Simulation summary

Task: estimate the DFT (r2SCAN) result for tetragonal CoIr [#141].
Answer: principal component of the electric field gradient at the iridium site -2.48 ×10²¹ V/m² and Ir-site field-gradient asymmetry parameter 0.00

Task: estimate the HSE06+SOC result for mobile holes (h⁺) in rhombohedral K3Cu3P2 [#166].
Answer: absolute Seebeck coefficient S(T = 600 K) at doping level N = 1e+18 cm⁻³ 752 μV/K, absolute Seebeck coefficient S(T = 600 K) at doping level N = 1e+19 cm⁻³ 554 μV/K, absolute Seebeck coefficient S(T = 600 K) at doping level N = 1e+20 cm⁻³ 357 μV/K and absolute Seebeck coefficient S(T = 600 K) at doping level N = 1e+21 cm⁻³ 169 μV/K